When rutile-type TiO2 (coherently strained (111) film, biaxial ε∥ = -2%, C2/m symmetry) is calculated with r2SCAN+rVV10 (remark: not checked against measurements), the O character of the VBM is 0.98 and the Ti weight at the conduction band minimum (CBM) is 0.96.
When perovskite-structured SrTiO3 ((001) film at +2% biaxial strain, space group Ima2) is calculated with r2SCAN+rVV10 (remark: not checked against measurements), the O character of the VBM is 0.98, the Ti weight at the conduction band minimum (CBM) is 0.92 and the O weight at the conduction band minimum (CBM) is 0.05.
When perovskite SrTiO3 with 1 In for Ti and 1 interstitial H in 4 formula units (lowest arrangement found, stress-free, space group P1) is calculated with r2SCAN+rVV10 (remark: not checked against measurements), the O character of the VBM is 0.97 and the Ti weight at the conduction band minimum (CBM) is 0.95.
When rutile TiO2 with 2 Al for Ti and 1 O vacancy in 8 formula units (lowest arrangement found, (110) film at -1% biaxial strain, space group Cm) is calculated with r2SCAN+rVV10 (remark: not checked against measurements), the O character of the VBM is 0.98, the Ti weight at the conduction band minimum (CBM) is 0.89 and the O weight at the conduction band minimum (CBM) is 0.09.
When the anatase polymorph of TiO2 with 1 Ti-site vacancy and substitution of 4 O by F per 16 formula units (lowest in energy of the arrangements tried, cell shape and volume relaxed, space group C2) is calculated with r2SCAN+rVV10 (remark: not checked against measurements), the O character of the VBM is 0.95 and the Ti weight at the conduction band minimum (CBM) is 0.97.
When perovskite-structured SrTiO3 ((110) film clamped to the lattice of LaNiO3, space group Imm2) is calculated with r2SCAN+rVV10 (remark: not checked against measurements), the O character of the VBM is 0.97 and the Ti weight at the conduction band minimum (CBM) is 0.92.
When anatase-phase TiO2 in which 2 Ga and 2 Sb replace Ti atoms in a cell of 8 formula units (lowest in energy of the arrangements tried, cell shape and volume relaxed, space group P2) is calculated with r2SCAN+rVV10 (remark: not checked against measurements), the O character of the VBM is 0.96, the Ti weight at the conduction band minimum (CBM) is 0.75, the O weight at the conduction band minimum (CBM) is 0.11, the Sb weight at the conduction band minimum (CBM) is 0.07 and the Ga weight at the conduction band minimum (CBM) is 0.06.
We ran r2SCAN+rVV10 on the Ruddlesden-Popper form of Sr2ZrO4 (coherently strained (001) film, biaxial ε∥ = 0%, P42/ncm symmetry) (remark: not checked against measurements) and found that its O character of the VBM is 0.94, its Sr character of the VBM is 0.05, its Zr weight at the conduction band minimum (CBM) is 0.83 and its Sr weight at the conduction band minimum (CBM) is 0.14.
We ran r2SCAN+rVV10 on perovskite SrTiO3 with 1 Ba for Sr in 4 formula units ((110) film at -2% biaxial strain, space group Pmm2) (remark: not checked against measurements; for one orientation of the dopants; its symmetry isn't settled) and found that its O character of the VBM is 0.99 and its Ti weight at the conduction band minimum (CBM) is 0.93.
We ran r2SCAN+rVV10 on a rutile cell of 8 TiO2 formula units with 1 Ti replaced with Be and 1 O atom removed (lowest in energy of the arrangements tried, cell shape and volume relaxed, space group P1) (remark: not checked against measurements) and found that its O character of the VBM is 0.96, its Ti weight at the conduction band minimum (CBM) is 0.94 and its O weight at the conduction band minimum (CBM) is 0.06.
When perovskite CaTiO3 with 1 La for Ca and 1 N for O in 8 formula units (lowest arrangement found, stress-free, space group P1) is calculated with r2SCAN+rVV10 (remark: not checked against measurements), the O character of the VBM is 0.48, the N character of the VBM is 0.37, the Ti character of the VBM is 0.12, the Ti weight at the conduction band minimum (CBM) is 0.93 and the O weight at the conduction band minimum (CBM) is 0.05.
When perovskite SrSnO3 ((110) film at +2% biaxial strain, space group Pnma) is calculated with r2SCAN+rVV10 (remark: not checked against measurements), the O character of the VBM is 0.95, the O weight at the conduction band minimum (CBM) is 0.51 and the Sn weight at the conduction band minimum (CBM) is 0.45.
When perovskite-phase SrTiO3 with Ca occupying 4 of the Sr sites in 8 formula units (one quasi-random cell, (001) film at +1% biaxial strain, space group Pm) is calculated with r2SCAN+rVV10 (remark: not checked against measurements; for one orientation of the dopants), the O character of the VBM is 0.98 and the Ti weight at the conduction band minimum (CBM) is 0.92.
When In/Ta co-substituted rutile TiO2 (1 In and 1 Ta per 8 f.u., each replacing one Ti) (lowest in energy of the arrangements tried, cell shape and volume relaxed, space group P1) is calculated with r2SCAN+rVV10 (remark: not checked against measurements; functionals give different space groups), the O character of the VBM is 0.98, the Ti weight at the conduction band minimum (CBM) is 0.92 and the O weight at the conduction band minimum (CBM) is 0.05.
When perovskite NdLuO3 (stress-free, space group Pnma) is calculated with r2SCAN+rVV10 (remark: not checked against measurements; 4f levels left out), the O character of the VBM is 0.91, the Lu character of the VBM is 0.08, the Nd weight at the conduction band minimum (CBM) is 0.67, the Lu weight at the conduction band minimum (CBM) is 0.23 and the O weight at the conduction band minimum (CBM) is 0.10.
When a (100)-oriented TiO2/HfO2 superlattice in the rutile structure (1 and 1 cation planes in turn, stress-free, space group Cmm2) is calculated with r2SCAN+rVV10 (remark: not checked against measurements), the O character of the VBM is 0.99, the Ti weight at the conduction band minimum (CBM) is 0.81, the Hf weight at the conduction band minimum (CBM) is 0.11 and the O weight at the conduction band minimum (CBM) is 0.08.